Relaxed structures from a DFT study of interstitial C near the interface of amorphous Al2O3 on amorphous InGaZn4O7

They can include metastable forms and reference structures, such as a clean host or a free molecule. Learned potentials proposed many of the starting structures, and made any amorphous part.

A periodic cell (Al52CGa11In11O155Zn44, charge +2), relaxed in r2SCAN:
274
Lattice="11 0 0 0 11 0 0 0 25.5228" pbc="T T T"
Zn 0.49 1.061 0.121
Al 3.755 1.445 0.15
O 5.756 4.247 0.078
Zn 3.658 4.504 0.052
O 8.549 7.645 0.212
O 2.401 0.394 0.34
Zn 2.162 7.04 0.43
Zn 5.141 8.591 0.361
Ga 6.715 0.454 0.544
Al 10.818 4.35 0.464
O 7.013 9.661 0.599
In 7.535 5.517 0.835
O 3.277 8.803 0.813
Zn 10.247 7.23 1.058
O 3.038 5.663 1.421
O 6.056 7.088 1.364
Zn 8.695 2.244 1.452
O 4.122 1.981 1.782
O 10.467 1.49 1.866
O 6.945 1.283 2.16
O 10.998 4.37 2.234
O 0.908 7.497 2.18
In 7.76 8.333 2.15
O 7.783 3.845 2.264
O 8.801 6.432 2.436
Zn 4.525 6.465 2.417
In 5.781 3.101 2.519
Zn 1.488 5.599 2.671
Zn 2.473 8.866 2.71
Zn 10.784 10.813 2.799
O 9.602 9.248 2.937
Ga 3.104 0.907 3.015
O 1.731 10.609 3.093
Zn 0.397 2.641 3.237
O 4.934 4.84 3.388
In 9.062 4.741 3.735
O 3.871 7.842 3.657
O 7.01 9.472 3.666
O 2.245 2.371 3.813
Zn 10.642 7.743 3.772
O 4.466 10.922 3.761
Zn 6.381 0.474 3.854
O 5.473 2.414 4.53
O 2.059 5.417 4.517
Zn 5.312 8.9 4.504
Ga 8.722 9.964 4.598
O 10.341 0.102 4.787
O 10.293 3.285 4.785
In 3.468 3.765 4.784
Zn 5.787 5.74 4.915
O 10.055 6.218 5.01
O 1.058 8.342 4.981
Zn 2.713 7.236 5.158
O 7.721 0.361 5.347
O 7.635 5.005 5.317
Zn 1.091 10.313 5.299
O 6.437 7.373 5.621
Zn 4.405 0.575 5.656
O 9.08 8.54 5.695
In 0.466 4.788 5.804
Zn 9.514 1.536 5.92
Ga 8.21 6.834 5.963
O 2.563 0.265 6.174
O 4.721 4.639 6.151
O 5.093 9.767 6.215
In 6.518 3.22 6.251
O 1.952 3.55 6.673
In 10.828 7.949 6.759
O 3.387 7.706 6.884
Zn 6.701 10.779 6.936
O 5.493 1.424 7.1
Zn 1.618 1.62 7.064
O 8.263 2.408 7.147
Zn 5.471 8.161 7.304
O 0.877 9.562 7.442
Zn 2.977 9.608 7.368
O 0.678 6.135 7.46
O 10.789 1.489 7.58
O 8.903 6.948 7.745
Zn 4.744 5.081 8.037
O 6.303 3.987 8.266
Zn 2.457 6.779 8.259
O 6.811 9.53 8.405
Zn 9.759 2.855 8.534
Ga 2.041 3.82 8.545
Zn 4.292 1.166 8.597
O 5.665 6.717 8.567
Zn 0.122 10.861 8.649
Zn 7.042 2.275 8.799
O 2.632 2.109 8.924
Zn 7.319 5.58 8.947
O 3.922 10.281 8.941
Zn 10.293 5.71 8.959
O 3.173 5.106 9.168
O 8.844 4.457 9.324
In 8.409 8.496 9.257
O 0.444 3.99 9.402
O 9.59 10.151 9.675
O 2.371 7.737 9.861
O 5.741 1.352 9.965
O 8.616 2.026 10.064
Zn 5.725 10.194 10.062
O 10.436 7.165 10.236
O 1.212 10.979 10.27
Zn 5.545 7.269 10.414
O 7.552 7.028 10.452
In 2.878 9.606 10.693
Ga 8.604 0.355 10.805
In 2.182 1.699 11.007
Ga 1.079 7.275 11.048
Ga 8.452 3.661 11.093
Zn 3.474 5.107 11.237
O 6.628 3.904 11.311
O 4.79 8.829 11.26
O 7.266 10.24 11.259
Ga 5.445 2.464 11.384
Zn 0.433 4.388 11.363
Zn 10.839 10.024 11.424
O 3.747 3.189 11.581
O 3.509 0.305 11.822
O 9.629 4.928 11.817
Zn 9.003 6.922 11.759
O 4.943 6.129 11.947
O 1.701 5.774 12.028
O 1.205 8.814 12.047
O 9.77 0.407 12.211
O 0.733 2.657 12.155
Zn 6.478 5.29 12.739
O 9.397 8.624 12.651
O 8.445 2.634 12.856
Zn 4.724 7.823 12.981
Zn 7.755 9.576 13.006
O 5.654 1.6 13.111
Ga 10.18 1.988 13.13
Al 4.134 0.527 13.424
O 7.996 6.198 13.595
Zn 0.008 8.57 13.673
Zn 9.663 5.255 13.768
O 2.996 7.521 13.864
Zn 4.279 3.283 13.958
Al 1.978 6.071 13.989
Ga 7.097 2.429 14.086
Zn 1.575 2.67 14.132
O 6.329 8.292 14.102
O 2.696 4.433 14.207
O 0.196 6.644 14.189
O 3.209 1.665 14.296
O 6.149 4.068 14.301
O 4.213 9.967 14.33
O 0.223 1.229 14.392
O 10.488 3.687 14.364
O 7.185 10.628 14.571
O 1.218 9.591 14.843
Al 7.573 7.29 14.934
Al 2.845 8.902 14.931
Al 5.778 9.736 15.217
Al 0.348 10.978 15.526
O 7.759 1.895 15.738
O 9.056 7.795 15.787
Al 8.1 0.192 15.936
O 9.679 10.42 15.907
Al 5.845 4.749 16.021
O 4.337 5.719 15.984
O 1.789 6.017 15.967
Al 0.134 6.694 16.013
O 4.542 3.267 16.132
Al 10.702 3.751 16.081
Al 2.936 4.444 16.1
O 1.45 3.257 16.227
O 6.887 6.339 16.253
O 5.276 0.171 16.537
O 10.035 5.398 16.539
O 3.16 8.39 16.587
O 6.369 8.91 16.675
Al 9.708 8.96 16.897
O 7.309 4.12 16.972
O 0.86 0.493 17.052
Al 4.778 1.8 17.069
O 0.288 8.16 17.06
O 9.809 2.825 17.212
Al 8.412 5.427 17.403
Al 3.465 6.512 17.366
Al 1.55 1.977 17.467
Al 7.915 2.512 17.517
O 7.69 0.059 17.693
Al 6.371 7.495 17.782
Al 1.875 8.625 17.806
O 3.222 1.549 17.919
O 3.014 4.747 17.89
Al 6.033 10.278 17.937
O 6.088 2.332 18.219
O 4.989 6.565 18.409
O 7.775 6.681 18.565
O 2.398 7.194 18.639
O 9.395 9.405 18.591
O 2.153 10.006 18.823
O 1.018 2.921 18.871
O 9.054 4.543 19.003
O 5.888 8.856 19.029
O 8.766 1.887 19.093
Al 10.133 3.079 19.065
Al 8.885 0.124 19.201
Al 3.233 0.341 19.209
O 4.988 0.106 19.344
Al 2.362 4.134 19.362
Al 5.642 3.177 19.684
Al 9.892 8.36 19.9
Al 8.117 5.619 20.026
O 3.831 3.21 20.064
O 6.379 4.782 20.072
O 1.121 5.254 20.106
Al 5.108 6.035 20.081
O 0.615 8.35 20.096
O 10.625 0.173 20.333
Al 1.97 6.949 20.342
Al 1.139 10.049 20.413
O 9.467 6.759 20.468
Al 4.864 8.82 20.48
O 7.689 10.894 20.521
O 3.527 5.738 20.739
O 2.37 0.407 20.767
Al 6.045 0.422 20.838
O 10.51 3.033 20.938
O 3.154 8.474 20.994
O 5.79 2.143 21.113
O 5.727 7.354 21.145
O 9.166 9.019 21.406
Al 0.519 4.362 21.482
Al 10.747 1.43 21.651
O 5.253 10.046 21.679
Al 4.109 2.687 21.787
O 2.128 3.75 22.117
O 8.238 5.609 22.123
Al 9.186 7.367 22.107
Al 8.42 10.499 22.138
O 1.695 6.695 22.193
O 1.032 9.835 22.349
Al 2.355 0.282 22.546
Al 3.188 5.436 22.539
O 9.273 1.085 22.557
O 3.926 1.185 22.733
O 4.597 4.106 22.776
Al 2.664 8.253 22.76
O 1.086 1.526 22.94
Al 5.635 7.466 22.918
O 6.852 0.364 22.97
O 10.684 4.863 23.008
O 3.977 7.036 23.233
O 7.723 7.491 23.215
O 10.426 7.55 23.327
O 7.569 3.375 23.414
C 7.674 6.091 23.412
Al 5.079 10.702 23.378
O 6.321 5.868 23.496
Al 7.942 1.643 23.575
Al 8.982 4.596 23.627
Al 10.778 9.3 23.635
O 3.253 9.936 23.59
Al 0.741 6.345 23.745
Al 1.756 3.19 23.839
Al 5.984 4.136 23.838
O 8.961 9.775 23.769
O 5.886 8.894 24.025
O 2.248 5.13 24.13
O 1.694 8.044 24.348
Al 7.756 8.815 24.64
O 3.229 2.815 24.778
O 5.141 0.494 25.08
O 0.54 2.998 25.144
O 0.416 10.128 25.071
Al 2.214 9.739 25.169
O 8.087 1.405 25.292
O 9.136 4.355 25.41
O 0.283 5.993 25.491

A periodic cell (Al52CGa11In11O155Zn44, charge +2), relaxed in r2SCAN:
274
Lattice="11 0 0 0 11 0 0 0 25.5228" pbc="T T T"
Zn 0.482 1.116 0.027
Al 3.74 1.418 0.041
C 9.909 7.285 0.025
O 2.333 0.402 0.081
Zn 3.557 4.443 0.116
O 5.614 3.988 0.198
Al 10.512 4.409 0.323
Zn 5.054 8.493 0.292
Zn 2.27 7.091 0.42
Ga 6.753 0.32 0.526
O 7.277 9.541 0.542
In 7.298 5.476 0.686
O 3.255 8.891 0.781
Zn 10.734 8.817 0.923
O 2.987 5.67 1.433
O 5.98 7.157 1.357
Zn 8.646 2.145 1.48
O 4.045 1.919 1.714
O 10.474 1.505 1.8
O 6.907 1.19 2.139
O 10.882 4.463 2.073
O 1.066 7.652 2.086
O 7.797 3.781 2.173
In 7.725 8.297 2.188
In 5.758 3.079 2.336
O 8.47 6.399 2.299
Zn 4.472 6.493 2.427
Zn 1.355 5.69 2.599
O 9.725 9.235 2.604
Zn 2.533 8.955 2.7
Zn 10.769 10.925 2.857
Ga 3.078 0.958 3.015
O 1.713 10.677 3.035
Zn 0.373 2.758 3.095
O 4.952 4.842 3.297
In 8.991 4.801 3.62
Zn 10.666 7.752 3.619
O 7.047 9.558 3.639
O 3.89 7.9 3.657
O 2.199 2.441 3.76
O 4.415 10.974 3.818
Zn 6.309 0.606 3.915
O 5.535 2.489 4.421
O 2.074 5.449 4.416
Zn 5.326 8.947 4.504
O 10.237 3.263 4.676
In 3.484 3.813 4.665
O 10.212 6.161 4.727
Ga 8.601 10.019 4.668
O 10.218 0.052 4.763
Zn 5.776 5.741 4.823
O 1.015 8.367 4.923
Zn 2.68 7.274 5.11
O 7.651 5.115 5.295
Zn 0.984 10.291 5.339
O 7.651 0.408 5.428
O 9.064 8.405 5.381
O 6.295 7.406 5.598
Zn 4.279 0.5 5.717
In 0.467 4.759 5.681
Zn 9.463 1.626 5.883
Ga 8.042 6.894 5.956
O 4.703 4.661 6.086
O 2.44 0.23 6.204
In 6.454 3.237 6.228
O 5.109 9.784 6.221
O 1.917 3.567 6.64
In 10.752 7.885 6.64
O 3.28 7.754 6.871
O 5.378 1.469 7.049
Zn 6.619 10.841 7.015
Zn 1.565 1.657 7.059
O 8.207 2.481 7.135
Zn 5.34 8.204 7.33
O 0.597 6.097 7.388
O 0.695 9.545 7.399
O 10.719 1.506 7.537
Zn 2.773 9.597 7.465
O 8.881 7.075 7.648
Zn 4.675 5.123 7.973
O 6.22 4.012 8.249
Zn 2.353 6.773 8.223
O 6.774 9.565 8.448
Zn 9.727 2.888 8.529
Ga 1.988 3.846 8.516
Zn 4.243 1.193 8.605
O 5.609 6.743 8.55
Zn 0.04 10.884 8.638
Zn 7.019 2.343 8.812
O 2.569 2.129 8.893
Zn 10.255 5.726 8.933
O 3.861 10.299 8.92
Zn 7.218 5.563 9.012
O 3.119 5.138 9.127
O 8.793 4.5 9.311
In 8.392 8.518 9.262
O 0.395 4.007 9.39
O 9.533 10.191 9.695
O 2.285 7.793 9.793
O 5.712 1.383 9.943
O 8.591 2.064 10.064
Zn 5.7 10.229 10.098
O 10.386 7.187 10.205
O 1.171 10.996 10.238
O 7.517 7.05 10.439
Zn 5.503 7.29 10.407
In 2.84 9.623 10.698
Ga 8.568 0.4 10.838
In 2.146 1.717 10.992
Ga 1.036 7.3 11.022
Ga 8.44 3.689 11.112
Zn 3.45 5.124 11.239
O 4.752 8.847 11.249
O 6.61 3.939 11.296
O 7.22 10.31 11.315
Ga 5.417 2.498 11.376
Zn 0.419 4.412 11.364
Zn 10.805 10.043 11.429
O 3.712 3.205 11.5
O 3.49 0.329 11.803
O 9.616 4.959 11.821
Zn 8.97 6.943 11.767
O 4.927 6.149 11.944
O 1.682 5.808 12.006
O 1.184 8.831 12.031
O 9.767 0.449 12.213
O 0.718 2.684 12.154
O 9.403 8.654 12.631
Zn 6.462 5.315 12.759
O 8.436 2.661 12.857
Zn 4.726 7.849 12.993
Zn 7.75 9.585 13.029
O 5.643 1.633 13.098
Ga 10.175 2.021 13.15
Al 4.127 0.544 13.406
O 7.995 6.237 13.598
Zn 0.007 8.593 13.687
Zn 9.662 5.289 13.789
O 2.993 7.545 13.865
Zn 4.293 3.291 14.032
Al 1.985 6.091 14.016
Ga 7.098 2.439 14.097
Zn 1.574 2.693 14.146
O 6.333 8.322 14.099
O 2.697 4.447 14.207
O 0.202 6.671 14.214
O 3.203 1.681 14.275
O 6.164 4.087 14.31
O 4.218 9.989 14.316
O 0.218 1.256 14.405
O 10.483 3.715 14.381
O 7.197 10.642 14.589
O 1.226 9.629 14.832
Al 2.847 8.93 14.934
Al 7.564 7.315 14.963
Al 5.775 9.765 15.238
Al 0.362 0.009 15.549
O 7.782 1.905 15.742
O 9.039 7.831 15.825
O 9.702 10.435 15.934
Al 8.119 0.199 15.953
Al 5.869 4.78 16.041
O 4.329 5.711 15.998
O 1.804 6.027 15.983
Al 0.157 6.717 16.046
O 4.562 3.266 16.132
Al 10.718 3.77 16.102
Al 2.94 4.45 16.133
O 1.462 3.273 16.248
O 6.831 6.368 16.236
O 5.301 0.169 16.529
O 10.065 5.419 16.563
O 3.169 8.421 16.584
O 6.344 8.903 16.692
Al 9.719 8.981 16.947
O 7.356 4.148 16.971
O 0.887 0.537 17.065
Al 4.806 1.795 17.069
O 0.312 8.197 17.065
O 9.825 2.851 17.24
Al 3.474 6.514 17.384
Al 1.578 2.015 17.52
Al 7.929 2.532 17.519
Al 8.484 5.398 17.496
O 7.715 0.042 17.704
Al 6.384 7.471 17.796
Al 1.902 8.662 17.821
O 3.257 1.569 17.923
O 3.036 4.74 17.928
Al 6.057 10.254 17.947
O 6.121 2.336 18.193
O 4.982 6.573 18.428
O 7.739 6.615 18.572
O 2.399 7.209 18.629
O 9.464 9.456 18.648
O 2.21 10.046 18.832
O 1.052 2.957 18.925
O 8.752 1.918 19.108
Al 10.157 3.094 19.098
O 9.129 4.587 19.063
O 5.952 8.839 19.079
Al 8.922 0.157 19.215
Al 3.308 0.367 19.215
O 5.061 0.139 19.288
Al 2.436 4.197 19.465
Al 5.683 3.107 19.696
O 6.391 4.697 20.05
Al 9.991 8.508 20.024
O 3.877 3.131 20.131
O 1.089 5.313 20.107
Al 8.145 5.627 20.119
Al 5.123 5.933 20.064
O 0.714 8.42 20.129
O 10.688 0.277 20.272
Al 1.995 6.98 20.335
O 9.336 6.989 20.437
Al 1.189 10.152 20.401
O 7.742 10.825 20.542
Al 4.985 8.666 20.559
O 3.506 5.613 20.668
Al 6.08 0.341 20.786
O 2.469 0.45 20.779
O 10.491 3.058 20.968
O 3.261 8.37 21.008
O 5.86 2.055 21.124
O 5.762 7.162 21.187
Al 0.487 4.411 21.468
O 9.521 9.212 21.605
Al 10.739 1.454 21.666
O 5.278 10.015 21.65
Al 4.252 2.62 21.84
O 8.314 5.552 21.992
Al 9.015 7.298 22.139
O 2.084 3.848 22.158
O 1.787 6.686 22.183
Al 8.405 10.492 22.196
O 1.019 10.025 22.324
Al 3.199 5.374 22.531
Al 2.371 0.323 22.555
O 9.252 1.109 22.556
O 3.965 1.167 22.832
O 4.62 4.098 22.816
Al 2.886 8.118 22.775
O 7.587 7.934 22.909
O 6.866 0.276 23.03
O 1.084 1.59 22.953
O 10.666 4.896 22.996
Al 5.915 7.195 23.03
O 4.123 6.867 23.236
O 10.43 7.562 23.223
O 7.451 3.317 23.326
Al 8.834 4.556 23.316
Al 10.647 9.363 23.318
Al 5.101 10.589 23.381
O 3.279 9.855 23.513
Al 7.899 1.63 23.579
Al 0.739 6.398 23.646
Al 1.637 3.253 23.839
Al 5.984 4.199 23.928
O 8.987 9.881 23.883
O 6.495 5.855 24.118
O 5.775 8.866 24.088
O 2.07 5.185 24.242
O 1.783 7.957 24.316
Al 7.672 8.853 24.424
O 3.097 2.828 24.78
Al 2.221 9.708 25.034
O 0.382 10.006 25.012
O 5.142 0.385 25.118
O 0.36 3.071 25.098
O 8.902 4.454 25.129
O 8.675 7.206 25.249
O 8.049 1.399 25.297
O 10.738 6.221 25.42

A periodic cell (Al52CGa11In11O155Zn44, charge +2), relaxed in r2SCAN:
274
Lattice="11 0 0 0 11 0 0 0 25.5228" pbc="T T T"
Zn 0.5 1.15 0.085
Al 3.711 1.412 0.112
Zn 3.603 4.449 0.062
O 2.32 0.379 0.187
O 5.645 4.032 0.164
Al 10.645 4.485 0.349
Zn 5.016 8.51 0.345
Ga 6.691 0.423 0.543
Zn 2.142 7.03 0.458
O 7.126 9.639 0.536
In 7.319 5.527 0.683
O 3.195 8.842 0.801
Zn 10.76 8.488 0.9
O 3.007 5.631 1.431
O 5.978 7.176 1.369
Zn 8.662 2.163 1.491
O 10.47 1.492 1.819
O 4.046 1.935 1.761
O 7.787 3.81 2.125
O 10.841 4.411 2.15
In 7.741 8.346 2.114
O 6.903 1.249 2.161
O 1.033 7.627 2.179
O 8.494 6.436 2.274
In 5.751 3.122 2.362
Zn 4.461 6.489 2.416
O 9.748 9.168 2.492
Zn 1.357 5.635 2.575
Zn 2.524 8.941 2.724
Zn 10.742 10.846 2.787
Ga 3.073 0.95 3.053
O 1.699 10.661 3.101
Zn 0.359 2.711 3.153
O 4.936 4.854 3.325
In 8.995 4.788 3.572
O 7.082 9.58 3.618
Zn 10.607 7.763 3.695
O 3.9 7.891 3.67
O 2.192 2.425 3.8
O 4.423 10.952 3.81
Zn 6.304 0.614 3.914
O 5.513 2.486 4.434
O 2.016 5.447 4.428
Zn 5.374 8.921 4.487
O 10.211 0.058 4.714
O 10.226 3.266 4.712
In 3.462 3.826 4.689
Ga 8.587 10.045 4.699
Zn 5.786 5.753 4.84
O 10.058 6.175 4.841
O 1.007 8.35 4.957
Zn 2.676 7.263 5.113
O 7.629 5.029 5.254
Zn 1.012 10.306 5.268
O 7.64 0.434 5.441
O 9.12 8.456 5.391
O 6.413 7.396 5.572
Zn 4.303 0.486 5.713
In 0.428 4.772 5.71
Zn 9.47 1.634 5.88
Ga 8.182 6.823 5.866
O 4.692 4.679 6.093
O 2.458 0.23 6.186
In 6.466 3.24 6.217
O 5.141 9.763 6.204
O 1.905 3.572 6.644
In 10.78 7.931 6.703
O 3.312 7.746 6.864
Zn 1.575 1.653 7.039
Zn 6.622 10.844 7.027
O 5.383 1.464 7.054
O 8.213 2.471 7.149
Zn 5.404 8.173 7.291
O 0.622 6.11 7.399
O 0.742 9.576 7.426
Zn 2.809 9.597 7.443
O 10.731 1.51 7.532
O 8.917 7.06 7.628
Zn 4.68 5.112 7.981
O 6.227 4.005 8.243
Zn 2.39 6.775 8.223
O 6.786 9.561 8.449
Zn 9.728 2.886 8.525
Ga 1.987 3.844 8.517
O 5.622 6.735 8.546
Zn 4.244 1.198 8.605
Zn 0.054 10.904 8.649
Zn 7.021 2.333 8.806
O 2.571 2.129 8.9
Zn 10.263 5.726 8.929
O 3.872 10.302 8.919
Zn 7.229 5.562 8.989
O 3.125 5.128 9.138
In 8.407 8.505 9.236
O 8.798 4.502 9.312
O 0.397 4.006 9.395
O 9.541 10.182 9.693
O 2.303 7.782 9.803
O 5.716 1.383 9.944
O 8.6 2.061 10.067
Zn 5.707 10.224 10.093
O 10.398 7.185 10.206
O 1.176 10.999 10.254
O 7.529 7.051 10.429
Zn 5.516 7.291 10.399
In 2.847 9.623 10.69
Ga 8.573 0.393 10.833
In 2.155 1.718 10.998
Ga 1.048 7.292 11.024
Ga 8.444 3.686 11.107
Zn 3.459 5.121 11.233
O 4.758 8.842 11.246
O 6.616 3.931 11.303
O 7.216 10.322 11.324
Ga 5.427 2.49 11.38
Zn 0.423 4.406 11.366
Zn 10.809 10.033 11.427
O 3.723 3.203 11.527
O 3.497 0.325 11.804
O 9.62 4.954 11.823
Zn 8.977 6.941 11.759
O 4.937 6.146 11.939
O 1.688 5.8 12.013
O 1.19 8.824 12.034
O 9.768 0.437 12.215
O 0.722 2.678 12.165
O 9.406 8.643 12.639
Zn 6.468 5.309 12.759
O 8.442 2.656 12.862
Zn 4.727 7.843 12.984
Zn 7.757 9.582 13.023
O 5.646 1.628 13.108
Ga 10.176 2.008 13.15
Al 4.129 0.54 13.408
O 7.999 6.231 13.602
Zn 0.015 8.585 13.686
Zn 9.663 5.281 13.787
O 2.997 7.537 13.865
Zn 4.291 3.287 14.015
Al 1.989 6.083 14.013
Ga 7.103 2.433 14.1
O 6.335 8.313 14.097
Zn 1.57 2.682 14.151
O 2.693 4.437 14.215
O 0.207 6.664 14.223
O 3.202 1.674 14.281
O 6.169 4.08 14.314
O 4.22 9.982 14.314
O 0.206 1.249 14.421
O 10.482 3.713 14.391
O 7.205 10.631 14.593
O 1.228 9.623 14.841
Al 2.85 8.924 14.93
Al 7.566 7.308 14.964
Al 5.779 9.752 15.228
Al 0.358 -0.001 15.561
O 7.789 1.893 15.75
O 9.034 7.821 15.842
Al 8.119 0.185 15.961
Al 5.871 4.773 16.04
O 4.33 5.7 15.992
O 1.813 6.025 15.994
O 9.702 10.422 15.96
O 4.567 3.259 16.13
Al 10.718 3.769 16.109
Al 2.945 4.436 16.131
Al 0.164 6.71 16.051
O 6.832 6.362 16.241
O 1.459 3.268 16.255
O 5.304 0.163 16.524
O 10.072 5.417 16.582
O 3.175 8.411 16.579
O 6.341 8.893 16.688
O 7.362 4.148 16.981
Al 9.715 8.964 16.968
O 0.875 0.536 17.079
Al 4.81 1.789 17.063
O 0.312 8.188 17.073
O 9.822 2.86 17.258
Al 3.468 6.5 17.374
Al 1.576 2.012 17.525
Al 7.936 2.53 17.513
Al 8.488 5.402 17.506
O 7.713 0.016 17.715
Al 6.378 7.46 17.791
Al 1.908 8.648 17.812
O 3.257 1.565 17.915
O 3.037 4.726 17.927
Al 6.046 10.239 17.935
O 6.136 2.324 18.182
O 4.984 6.547 18.414
O 7.743 6.622 18.583
O 2.41 7.204 18.631
O 9.458 9.429 18.679
O 2.214 10.035 18.817
O 1.052 2.941 18.941
O 8.749 1.904 19.116
Al 10.152 3.096 19.108
O 9.128 4.596 19.091
O 5.917 8.831 19.071
Al 8.918 0.141 19.214
Al 3.305 0.359 19.201
O 5.061 0.139 19.275
Al 2.444 4.183 19.468
Al 5.723 3.096 19.689
Al 5.115 5.919 20.05
O 3.924 3.131 20.109
O 6.405 4.697 20.058
O 1.086 5.312 20.076
Al 8.127 5.634 20.132
O 0.712 8.411 20.113
Al 10.001 8.503 20.063
O 10.666 0.242 20.28
Al 1.977 6.97 20.333
Al 1.194 10.139 20.383
O 9.295 7.012 20.494
Al 4.95 8.662 20.552
O 7.753 10.756 20.556
O 3.493 5.614 20.661
Al 6.082 0.312 20.763
O 2.45 0.443 20.756
O 10.479 3.065 20.98
O 3.221 8.38 21.004
O 5.909 2.033 21.114
O 5.736 7.157 21.163
Al 0.511 4.414 21.449
O 5.253 10.018 21.644
Al 10.732 1.451 21.653
O 9.612 9.133 21.738
Al 4.288 2.616 21.815
O 2.102 3.786 22.075
O 8.268 5.615 22.056
O 1.685 6.708 22.186
Al 8.856 7.356 22.163
Al 8.387 10.447 22.209
O 1.008 10.02 22.315
Al 2.368 0.32 22.532
O 9.242 1.081 22.534
Al 3.249 5.343 22.501
O 3.967 1.161 22.77
O 4.687 4.091 22.769
Al 2.824 8.127 22.767
O 7.457 8.177 22.782
O 1.081 1.567 22.938
O 10.704 4.96 22.957
Al 5.851 7.257 23.013
O 6.863 0.242 23.079
O 4.087 6.892 23.175
Al 8.905 4.609 23.338
O 7.537 3.357 23.363
Al 10.65 9.531 23.399
Al 5.036 10.625 23.375
O 3.232 9.894 23.522
Al 7.912 1.633 23.579
O 10.099 7.53 23.691
Al 1.695 3.205 23.803
Al 0.879 6.256 23.775
Al 6.034 4.252 23.903
O 8.958 9.948 23.922
O 2.308 5.086 24.091
O 6.483 5.933 24.085
O 5.651 8.893 24.099
O 1.757 7.965 24.285
Al 7.486 9.057 24.371
O 3.125 2.778 24.772
C 9.666 7.692 24.99
O 0.38 10.005 25.029
O 5.101 0.436 25.107
O 0.389 3.078 25.07
O 9.021 4.707 25.126
Al 2.201 9.7 25.062
O 8.423 7.53 25.165
O 8.029 1.45 25.304
O 0.386 6.007 25.476
